DFT results

DFT-r2SCAN run on cubic EuCu3Mn4O12 (Im-3, no. 204), Fe atom occupying a Mn lattice site, 1-in-8 replacement (remark: not the ground state; doubtful: it includes the strain energy of another functional's geometry) finished: substitutional energy = 1.87 eV
r²SCAN+rVV10 run on C15 TiCo2 (Fd-3m, no. 227), Hf atom occupying a Ti lattice site, 1-in-8 replacement finished: substitutional energy = -0.17 eV
DFT-r2SCAN run on stannite copper zinc silicon sulfide (I-42m, no. 121), Te atom occupying a S lattice site, 1-in-16 replacement finished: substitutional energy = 1.47 eV
r²SCAN+SOC run on Cu6ZnGa (P-6m2), Au substituting for Cu (site 1 of 2), 1 in 18 finished: substitutional energy = -0.02 eV
AM05 run on RbSnBi (P63mc), Al substituting for Sn, 1 in 8 (remark: doubtful: it includes the strain energy of another functional's geometry) finished: substitutional energy = 0.96 eV
DFT-r2SCAN run on hexagonal IrZn15 (P-6m2, no. 187), Cd atom occupying a Zn lattice site (site 1 of 5), 1-in-45 replacement finished: substitutional energy = 0.46 eV
DFT-PBEsol run on L12 TiPd3 (Pm-3m, no. 221), Co atom occupying a Pd lattice site, 1-in-24 replacement finished: substitutional energy = 0.55 eV
MS-B86bl run on cubic TaCr2 (Fd-3m, no. 227), Sc atom occupying a Ta lattice site, 1-in-8 replacement finished: substitutional energy = 0.60 eV
SevenNet-0 (machine-learned potential) run on cubic Ca2Ta2O7 (calcium pyrotantalate) (Fd-3m, no. 227), Ge atom occupying an O lattice site (next to 4 Ca), 1-in-28 replacement finished: substitutional energy = 8.59 eV
DFT-PBEsol run on monoclinic Pb5HgTe6 (C2/m, no. 12), S atom occupying a Te lattice site (site 1 of 2), 1-in-24 replacement finished: substitutional energy = -0.21 eV
DFT (LDA) run on trigonal Mg3RhPt2 (P-3m1, no. 164), Zn atom occupying a Mg lattice site (next to 4 Pt and 4 Rh), 1-in-24 replacement (remark: doubtful: it includes the strain energy of another functional's geometry) finished: substitutional energy = 0.36 eV
DFT-r2SCAN run on orthorhombic K2SiP2 (Ibam, no. 72), In atom occupying a Si lattice site, 1-in-6 replacement finished: substitutional energy = 1.19 eV
MS0 run on trigonal Mg3Cd3Se2Te4 (P3m1, no. 156), In atom occupying a Cd lattice site (site 1 of 3), 1-in-9 replacement (remark: doubtful: it includes the strain energy of another functional's geometry) finished: substitutional energy = 1.14 eV
DFT-HSE06 run on tetragonal RhPtGa4 (P4/mmm, no. 123), Al atom occupying a Ga lattice site, 1-in-16 replacement finished: substitutional energy = -0.44 eV
DFT-PBEsol run on tetragonal Au15AgIn4 (P4/mmm, no. 123), Zn atom occupying an In lattice site (site 2 of 2), 1-in-8 replacement finished: substitutional energy = 0.02 eV
DFT-HSE06 run on tetragonal Au3Cu2Ge (P4/mmm, no. 123), Pb atom occupying a Ge lattice site, 1-in-4 replacement finished: substitutional energy = -0.10 eV
DFT-r2SCAN run on trigonal Li2BaCaP2 (P-3m1, no. 164), Cs atom occupying a Ba lattice site, 1-in-4 replacement finished: substitutional energy = 2.69 eV
DFT (LDA) run on monoclinic SnSi6Ge7 (Cm, no. 8), Sb atom occupying a Ge lattice site (site 7 of 7), 1-in-21 replacement (remark: doubtful: it includes the strain energy of another functional's geometry) finished: substitutional energy = 0.88 eV
DFT-HSE06 run on α-TeO2 (P41212), Sc substituting for Te, 1 in 16 (remark: doubtful: it includes the strain energy of another functional's geometry) finished: substitutional energy = -4.58 eV
DFT-HSE06 run on triclinic Ta2Mo9 (P-1, no. 2), Nb atom occupying a Ta lattice site, 1-in-6 replacement (remark: doubtful: it includes the strain energy of another functional's geometry) finished: substitutional energy = 0.20 eV
MACE-MPA-0 (machine-learned potential) run on orthorhombic IrIn3 (Cmcm, no. 63), Sn atom occupying an In lattice site (3-fold site), 1-in-18 replacement finished: substitutional energy = 0.08 eV
DFT (LDA) run on rhombohedral BiRu2AlO6 (R3, no. 146), In atom occupying an Al lattice site, 1-in-4 replacement (remark: doubtful: it includes the strain energy of another functional's geometry) finished: substitutional energy = 3.81 eV
MACE-MPA-0 (machine-learned potential) run on cubic VPd3 (Pm-3m, no. 221), Be atom occupying a Pd lattice site, 1-in-24 replacement finished: substitutional energy = 0.44 eV
DFT (LDA) run on monoclinic Rb3KAg2P2 (Pm, no. 6), Cd atom occupying an Ag lattice site, 1-in-8 replacement (remark: doubtful: it includes the strain energy of another functional's geometry) finished: substitutional energy = 0.72 eV